Simulation summary

Lutetium incorporated on the yttrium sublattice in YCu₃Al₂ [Cmcm] (1 out of 4) was studied in vdW-DF2, where its electronic density of states near the Fermi level (within about 0.4 eV) equals 0.446 states/eV per atom.
CaSc2Pt3 [P4/mmm] was studied in rev-vdW-DF2 (remark: doubtful: it includes the strain energy of another functional's geometry), where its ΔHf equals -1.16 eV/atom.
Within PET-OMAD-S (machine-learned potential), the (010) surface plane of ordered PbSe₀.₅Te₀.₅ [C2/m] (4.4 Å slab) is found to have a surface energy of 0.24 J/m2.
Within DFT (r2SCAN), H substituting for O in Ba2ZrRuO6 [I4/mmm] (1 in 18) is found to have an electronic density of states near the Fermi level (within about 0.4 eV) of 0.223 states/eV per atom, a spin polarization P close to the Fermi level of -97.37 %, a net spin magnetic moment per cell of 5 Bohr magnetons and a maximum atom-resolved spin moment of 1.211 Bohr magnetons.
Gallium incorporated on the aluminum sublattice in RuCu₃Al₄ [P4/mmm] (1 out of 16) was studied in DFT (PBEsol), where its electronic density of states near the Fermi level (within about 0.4 eV) equals 0.344 states/eV per atom.
Within vdW-DF, the (010) surface of Ru5Pt2 [Immm] (3.8 Å film) (remark: doubtful: it includes the strain energy of another functional's geometry) is found to have a surface energy of 2.54 J/m2.
A neutral gallium antisite on the phosphorus site (site 2 of 2) in Ga₂NP [Cm] (relative to the pure elements, supercell of 32 atoms) was studied in DFT (PBEsol) (remark: doubtful), where its formation energy equals 2.00 eV.
MgZnIn [P-6m2] was studied in PET-OMat-S (machine-learned potential), where its mean atomic volume equals 21.2 Å³/atom.
MnNi₄Ge₆ [I-42m] was studied in r2SCAN+rVV10, where its electronic density of states near the Fermi level (within about 0.4 eV) equals 0.438 states/eV per atom, its spin polarization P close to the Fermi level equals -11.48 % and its maximum atom-resolved spin moment equals 4.245 Bohr magnetons.
Within OFR2, manganese incorporated on the silver sublattice in LaAgO [P4/nmm] (1 out of 8) (remark: doubtful: it includes the strain energy of another functional's geometry) is found to have an energy of substitution of 1.09 eV.
Hf substituting for Al in ScAlO3 perovskite [Pnma] (1 in 8) was studied in v2-sregTM (remark: doubtful: differences from other cells or methods may come from unequal k-meshes, smearings or other settings), where its maximum atom-resolved spin moment equals 0.278 Bohr magnetons.
Within DFT (PBEsol), chlorine incorporated on the iodine sublattice (site 1 of 2) in CsCrI₃ [Pbcn] (1 out of 24) is found to have an energy of substitution of -0.68 eV.